Simulation summary

Within DFT (r2SCAN), Cu2SnZnO4 in #10 (under an applied pressure of 16 GPa) is found to have a median optical transition energy E_med of 5.818 eV.

Rb2NaCoH6 in #164 ([0001]–[1-100] shear strain: +3.6%) was studied in DFT (r2SCAN), where its median optical transition energy E_med equals 6.837 eV, its E_strain equals 0.320 meV/atom and its tangential stress equals 0.159 GPa.

Within DFT (PBEsol), GaAlO3 in #62 is found to have a median optical transition energy E_med of 10.16 eV.

YAlO2S in P4mm (-3.6% biaxial strain in the (001) plane, other dimensions held) was studied in DFT (PBEsol), where its median optical transition energy E_med equals 7.876 eV, its E_strain equals 47.21 meV/atom and its average in-plane stress (σxx + σyy)/2 (tensile > 0) equals -15.61 GPa.

AgAlO2 in #194 (+2.4% (11-20) biaxial strain) was studied in DFT (r2SCAN), where its median optical transition energy E_med equals 5.070 eV, its E_strain equals 15.90 meV/atom and its average in-plane stress (σxx + σyy)/2 (tensile > 0) equals 9.459 GPa.

Within DFT (PBEsol), wadsleyite (Mg2SiO4) in #74 is found to have a median optical transition energy E_med of 12.05 eV.

chalcopyrite-type CuPN2 (+2.4% biaxial (001) strain at constant perpendicular cell length) was studied in DFT (PBEsol), where its median optical transition energy E_med equals 6.985 eV, its E_strain equals 13.78 meV/atom and its average in-plane stress (σxx + σyy)/2 (tensile > 0) equals 10.17 GPa.

Within r²SCAN-L, Mg2SnO3 in #10 is found to have a median optical transition energy E_med of 2.454 eV.

Pb5GeO8 in #2 (same cell size and shape as SnPb5O8) was studied in r²SCAN+rVV10, where its median optical transition energy E_med equals 5.598 eV.

Within DFT-LDA, K2PdH3Cl in #38 is found to have a median optical transition energy E_med of 5.782 eV.

YSc3AlN5 in #44 was studied in DFT (PBEsol), where its median optical transition energy E_med equals 4.018 eV.

Within mTASK, Al4S2Se3Te in Pm is found to have a median optical transition energy E_med of 7.206 eV.

Within DFT (r2SCAN), CaCu2GeS4 in I-42m is found to have a median optical transition energy E_med of 5.407 eV.

Within DFT (r2SCAN), K2Zr2O5 in #12 (same cell size and shape as K2Ti2O5) is found to have a median optical transition energy E_med of 9.534 eV.

Within DFT (PBEsol), CdAs2 in I4122 (+1% biaxial strain in the (110) plane) is found to have a median optical transition energy E_med of 2.749 eV, an E_strain of 1.366 meV/atom and an average in-plane stress (σxx + σyy)/2 (tensile > 0) of 0.993 GPa.

Within DFT (r2SCAN), Fr2NiF6 in #225 is found to have a median optical transition energy E_med of 10.75 eV.

Within vdW-DF2, BaLaAgSe3 in #11 is found to have a median optical transition energy E_med of 4.788 eV.

Within r²SCAN+D3(BJ), HfSn4S4Se6 in P3m1 (+2% biaxial strain in the (0001) plane, other dimensions held) is found to have a median optical transition energy E_med of 4.877 eV, an E_strain of 8.942 meV/atom and an average in-plane stress (σxx + σyy)/2 (tensile > 0) of 2.841 GPa.

CdTiO3 in #62 (uniaxial strain ∥ [001]: -0.8%) was studied in DFT (PBEsol), where its median optical transition energy E_med equals 4.690 eV, its E_strain equals 0.555 meV/atom and its σ_uniaxial (tensile > 0) equals -1.884 GPa.

Within DFT (PBEsol), CaSnN2 in #129 is found to have a median optical transition energy E_med of 5.179 eV.

Within DFT (PBEsol), LiBi2NbO6 in #146 (ordering with R3 symmetry, 50% of pairs unlike) is found to have a median optical transition energy E_med of 5.524 eV and an energy measured from that of the R3 ordering with an unlike-pair fraction of 71% of 16.65 meV/atom.

Within rev-vdW-DF2, PbGe2Br6 in #12 is found to have a median optical transition energy E_med of 4.804 eV.

TiGeO4 in I-4 was studied in G0W0+BSE, where its median optical transition energy E_med equals 8.308 eV.

K2HfBr5I in #107 was studied in rev-vdW-DF2, where its median optical transition energy E_med equals 6.996 eV.